First-principles data

| crystal | space group | system | theory | remark | result | experiment |
|---|---|---|---|---|---|---|
| Hg2STe | Pmn21 | at 1.5 GPa | LDA | - | computed bandgap 0.00 eV | - |
| Pb₃O₄ | Pbam | - | HSE06 | - | computed bandgap 1.89 eV | Pb3O4 (red lead, P42/mbc): band gap = 2.25 eV |
| CuSeO3 | P21/m | on the lattice of AgSeO3 | PBEsol | - | computed bandgap 0.00 eV | unstrained CuSeO3 (phase not stated): band gap = 3.9 eV |
| YGaSe₃ | R3m | - | rev-vdW-DF2 | - | lowest ω_opt(Γ) (< 0 if imaginary) 40.03 cm^-1 | - |
| hexagonal WN | P6̄m2 | +0.75% shear strain between [0001] and [1-100] | HISS | - | DOS near E_F (about ±0.2 eV) 0.418 states/eV per atom; average band velocity magnitude at E_F 8.588 10⁵ m/s; E_strained − E_unstrained 0.263 meV per atom; τ_shear 1.100 GPa | - |
| K₂TaNbO₆ | Imm2 | -1% biaxial strain in the (010) plane | PBEsol | without LO-TO splitting | maximum zone-center phonon frequency (no LO-TO splitting) 915 cm^-1 | - |
| V₂PdN | R3̄m | - | r²SCAN | - | V/N 11.6 A^3/atom | - |
| ZrW₂S₂Se₄ | C2 | - | rev-vdW-DF2 | - | computed bandgap 0.00 eV | - |
| ZrTi₂SSe₅ | Cm | - | HSE06 | doubtful: it includes the strain energy of another functional's geometry | ΔE_f -1.39 eV/atom | - |
| SrGaSi | P-6m2 | - | PBEsol | - | DOS near E_F (about ±0.2 eV) 0.371 states/eV per atom; average band velocity magnitude at E_F 6.212 10⁵ m/s; polarization-averaged intraband plasma energy 4.181 eV; bare in-plane plasma frequency ω_p,ab 4.623 eV; ω_p ∥ c 3.115 eV; directionally averaged resistivity–mean free path product 18.72 10⁻¹⁶ Ω m² | - |
| Ta₃Al₅ | Fmm2 | - | PBEsol | doubtful: the average over energy may be far from the value at the Fermi level itself, and can even change the other way | DOS near E_F (about ±0.2 eV) 0.628 states/eV per atom | - |
| LaYAuZn | F4̄3m | - | PET-OMat-S (machine-learned potential) | - | speed of sound (longitudinal, polycrystalline) 3.337 km s⁻¹; aggregate shear-wave velocity V_S 1.589 km s⁻¹; θ_D^el 181.4 K | - |
| Ca₄Ag₃AuP₄ | Imm2 | - | r²SCAN | - | maximum zone-centre phonon frequency ω_max of the modelled cell 315.6 cm^-1; energy relative to the composition-weighted average of CaAuP and CaAgP in their P63/mmc forms 2.988 meV per atom | - |
| Mo₃Al₅ | Fmm2 | - | PBEsol | doubtful: it relaxed to a cell whose proportions differ from the given one's by over 8% | θ_D^el 405.1 K | - |
| 1T-VTe₂ | P3̄m1 | - | r2SCAN+D3(BJ) | - | lattice constant a 3.698 Å; c-axis lattice parameter 6.490 Å; crystallographic density D_x 6.614 g/cm3; mean nearest-neighbour (NN) spacing 2.708 Å; minimum first-shell coordination distance d_min of V 2.708 Å; longest V bond length in the first coordination shell 2.708 Å | a = 3.689, c = 6.405 Å (CdI2 type) |
| Sc₃TiRh₂ | P4mm | - | r²SCAN | - | computed bandgap 0.00 eV | - |